## Cs2CdZrSe4 (Fddd)
HSE06 results
calculated Eg: 3.3 eV

## Nb6GaTe (Pm-3)
r²SCAN results
magnetic moment per atom: 0.0 μB/atom

## KLu2F7 (Cmmm)
r²SCAN results
remark: without LO-TO splitting
maximum zone-center phonon frequency (no LO-TO splitting): 536 1/cm

## LiPd3In (Pm-3m)
r²SCAN results
volume: 16 Å^3/atom

## ordered In0.5Ga0.5Te (R3m)
an independent-particle absorption spectrum (r²SCAN, shifted to HSE06's gap) results
remark: by direct transitions alone, 0.38 eV above the indirect gap
photon energy at which the absorption coefficient reaches 1 μm⁻¹: 0.99 eV

## ZnGeF6 (R-3)
r²SCAN results
magnetic moment per atom: 0.0 μB/atom

## Th3Tl5 (Cmcm)
r²SCAN+rVV10 results
enthalpy of formation: -0.3 eV/atom

## NaBaIr4As4 (Cmmm)
r²SCAN+rVV10 results
volume: 21 Å^3/atom

## MoTe2 (molybdenum(IV) telluride) (R3m)
HSE06+D3 results
static k value: 18
measured: MoTe2 (2H, P63/mmc): static permittivity 22.3 (in the basal plane, infrared reflectivity)

## double perovskite Ba2CdWO6 (Fm-3m)
r²SCAN results
CBM effective mass: 1.87 m₀

## RhIr3B (P3m1), compare: mixture
RPBE against the same mixture results
RPBE energy relative to the mixture of competing phases: 59 meV per atom

## SnI2Cl4 (Pca21)
r²SCAN+rVV10 results
magnetic moment per atom: 0.0 μB/atom

## InBH4 (F-43m)
r²SCAN results
calculated Eg: 3.3 eV

## Y6NiI10 (P-1)
r²SCAN+rVV10 results
magnetic moment per atom: 0.0 μB/atom

## Ni2BiTe (P-6m2)
r²SCAN results
enthalpy of formation: -0.1 eV/atom

## SiC (carborundum) (R-3m)
r²SCAN+rVV10 results
D_calc: 1.83 g cm⁻³
energy above the lowest-energy combination of other phases: 896 meV per atom
cohesive energy per atom: 5.69 eV/atom
measured: SiC (6H, P63mc): density 3.22 g/cm³ (ceramic, 298 K, hot-pressed SiC-N grade, minor sintering additives, about 0.6 wt% O); SiC (phase not stated): cohesive energy 1227 kJ/mol (0 K)